Computed values

Crystal	System	Method	Remark	(+1/0) charge transition level above the VBM of amorphous In2O3 [eV]
In vacancy with added H near the amorphous HfO2/amorphous In2O3 interface	3.0 Å deep in a-In2O3, measured from interface 1	r2SCAN	one site in one model; one charge is only metastable; the glass itself may hold the carrier; includes a wider rearrangement of the stack; the same calculation in HSE06 missed its lab check	-0.57